Computed values

When a nanosheet of orthorhombic WTe₂ (1 layer) is calculated with HSE (remark: doubtful: it includes the strain energy of another functional's geometry), the ΔH_f is -0.16 eV atom⁻¹.

We ran GGA-PBEsol on Ca4O3F2 [C2/m] (remark: doubtful) and found that its reciprocal of the direction-averaged inverse hole effective mass is 1.593 m_e.

We ran r²SCAN on the (100) surface of LaIrAuGa2 [P4/nmm] (4.3 Å film) and found that its surface energy σ is 1.05 J m-2.

We ran r²SCAN on substitutional silicon on the germanium site (Si_Ge) (site 1 of 2) in La₈Ge₅Bi [I4̄, #82] (1 in 10) and found that its density of states within about 0.4 eV of the Fermi energy is 0.596 states/eV per atom.

We ran HSE on a (112̄0)-oriented BaZnSn surface [P6₃/mmc, #194] (9.3 Å film) (remark: doubtful: this k-mesh is coarse for a metal) and found that its E_vac − E_VBM is 3.27 eV.

When the (100) surface of SrO3 [Aea2] (14.7 Å film) is calculated with GGA-PBEsol, the E_vac − E_VBM is 4.07 eV.

We ran PBEsol+DMFT on a (100)-oriented NiAlNO surface [P4/nmm, #129] (7.1 Å film) and found that its maximum PM-phase persistent d-shell moment is 0.261 μ_B, its largest instantaneous d-shell moment m_inst is 1.234 μ_B and its quasi-particle mass in units of the bare band mass is 1.427.

We ran HISS on a neutral C interstitial in Au3In4Sn2 [I-4m2] (45-atom cell) and found that its density of states within about 0.4 eV of the Fermi energy is 0.290 states/eV per atom.

When Cu₃AgGa₂Al₂Te₈ [C2, #5] is calculated with HSE, the ρ_calc is 5.527 g/cm^3, the mean nearest-neighbor separation is 2.613 angstrom, the a-axis length is 8.561 angstrom, the unit-cell edge length b is 12.40 angstrom, the unit cell dimension c is 8.565 angstrom and the angle β between the conventional lattice vectors a and c is 90.00 °.

When a (100)-cut slab of SrAu₄ZnIn (about 7 Å thick, with Cu for the outermost Au) is calculated with HSE, the work function Φ is 3.91 eV.

When substitutional magnesium on the aluminum site (Mg_Al) in Al₂MnWO₈ [Cmmm, #65] (1 in 4) is calculated with HSE, the theoretical largest gap near E_F is 0.991 eV, the theoretical E_LUMO − E_HOMO is 0.674 eV, the total magnetic moment per cell is 5 μ_B and the largest on-site spin moment is 2.911 μ_B.

We ran HSE06@PBE on a (100)-oriented tetragonal YOCl surface [P4/nmm, #129] (5.8 Å film) and found that its theoretical lowest direct band-gap energy E_dir is 5.450 eV.